- Bi2S2ICl in Pmm2: hybrid DFT (HSE06) calculated smallest direct gap 2.13 eV
- CaBe15Se8S8 in Fmm2: r²SCANh V/N 16.6 Å³/atom
- Bi15Sc16AlO48 in R3: r²SCANh calculated band gap Eg 4.25 eV
- In2Te2S in R3m: hybrid DFT (HSE06) calculated smallest direct gap 1.35 eV, calculated band gap with SOC 1.05 eV
- La4Ti3O12 (0001) surface in R-3: band alignment (HSE06, as a correction to r²SCAN) ΔEc vs cubic SiC (HSE06) 2.86 eV, HSE06 VBO for holes coming from cubic SiC -0.44 eV, HSE06 limiting barrier height for carriers from cubic SiC at the most stable facet -0.44 eV
- CrNi2B4 (112) surface in Immm: DFT (r2SCAN) (remark: on (112), with the saddle 0.14 eV below the gas) r2SCAN H2S(g) dissociative chemisorption barrier 0.00 eV
- Mn17Fe13O40 in P-1: r²SCAN+U ρ_calc 4.90 g/cm^3, decomposition energy (negative if stable) 11 meV atom⁻¹
- Zr2NbC2 in C2/m, (010) surface: the study of adsorption in HSE06+D4 (starting from r²SCAN's structures) H* adsorption energy ΔE_ads (hybrid DFT, HSE06+D4) -1.17 eV